With HSE06 hybrid DFT, we obtain for orthorhombic HgPb3S2Se2 [Pmm2] a ΔH_f of -0.43 eV atom⁻¹. With DFT-LDA, we obtain for tetragonal V-Pd-Zn compound V4PdZn [P4/mmm] (remark: doubtful: it includes the strain energy of another functional's geometry) a ΔH_f of -0.04 eV atom⁻¹. With r2SCAN+SOC, we obtain for orthorhombic Ti-W compound Ti2W [Cmcm] a ΔH_f of 0.14 eV atom⁻¹. Calculations on MgCdTe2 [Pmc21] with GGA-PBEsol yield a ΔH_f of -0.59 eV atom⁻¹.